Q: What does MS2 give for Cd$_{2}$Mg$_{2}$S$_{3}$Se (space group Pmm2, no. 25)?
A: The calculated minimum direct energy gap is 2.198 eV.

Q: What does HSE06@PBE give for Ge3SiO8 (space group C2/m)?
A: The calculated minimum direct energy gap is 4.151 eV.

Q: What does HSE06@PBE give for LiCa$_{4}$GaAs$_{4}$ (space group Cm, no. 8) (under uniaxial strain of +2.4% in the [001] direction, other dimensions fixed)?
A: The calculated minimum direct energy gap is 0.802 eV.

Task: estimate the HSE06@PBE result for SnSi2Ge3 (space group Imm2).
Answer: calculated minimum direct energy gap 1.107 eV

When C (Fd-3m) is measured, the smallest direct gap is 7.3 eV (diamond).
Task: estimate the PBE0@PBE result for cubic diamond (C).
Answer: calculated minimum direct energy gap 7.651 eV

As measured, Al0.5In0.5N (alloy, wurtzite, P63mc) has an optical gap of 2.56 eV (film, sputtered on sapphire, degenerate n-type 10^20-10^21 cm-3, Burstein-Moss shifted).
Task: estimate the GW (G0W0@PBE) result for InAlN2 (space group P3m1) (+3% uniaxial strain along [0001], other dimensions held).
Answer: calculated minimum direct energy gap 1.044 eV

Task: estimate the AM05 result for Li$_{8}$HfO$_{6}$ (space group R$\bar{3}$, no. 148) (biaxially strained by +3% in the (0001) plane, cell otherwise fixed).
Answer: calculated minimum direct energy gap 5.229 eV

Task: estimate the HSE06@PBE result for ordered Ge$_{0.5}$Si$_{0.5}$O$_{2}$ (space group Cmmm, no. 65).
Answer: calculated minimum direct energy gap 4.900 eV

Task: estimate the revTPSS result for Zr$_{3}$Sn$_{3}$N$_{8}$ (space group R3, no. 146).
Answer: calculated minimum direct energy gap 1.194 eV

Q: What does LDA give for ordered Ge$_{0.25}$Si$_{0.75}$ (space group Imm2, no. 44)?
A: The calculated minimum direct energy gap is 0.498 eV.

Task: estimate the PBE0@PBE result for AsF$_{5}$ (space group I4/m, no. 87).
Answer: calculated minimum direct energy gap 6.940 eV

Q: What does HSE06+D3(BJ) give for ordered In$_{0.5}$Sc$_{0.5}$N (space group P3m1, no. 156)?
A: The calculated minimum direct energy gap is 2.200 eV.

Task: estimate the WC result for CaMgGe (space group F$\bar{4}$3m, no. 216) (biaxially strained by -3% in the (111) plane, cell otherwise fixed).
Answer: calculated minimum direct energy gap 1.010 eV

Task: estimate the PBE+D3 result for InGa$_{7}$Se$_{4}$S$_{4}$ (space group Cm, no. 8) (under uniaxial strain of +2% in the [010] direction, other dimensions fixed).
Answer: calculated minimum direct energy gap 0.750 eV

Q: What does HSE06@PBE give for mullite-type Bi$_{2}$Al$_{4}$O$_{9}$?
A: The calculated minimum direct energy gap is 3.986 eV.

Q: What does GW (G0W0@PBE) give for KLiHI (space group P4mm) (+3% biaxial strain in the (100) plane, other dimensions held)?
A: The calculated minimum direct energy gap is 5.621 eV.